ωB97X-D3(BJ) gives the gas-phase oxidative addition Rh(hfac)(CO)2 + H2 → RhH2(hfac)(CO)2 (hfac: hexafluoroacetylacetonate) a Hirshfeld charge of Rh in the first reactant of 0.25 e, a H–H distance of the second reactant's reacting bond of 0.76 Å and a MBO of the reacting H–H bond in reactant 2 of 1.00.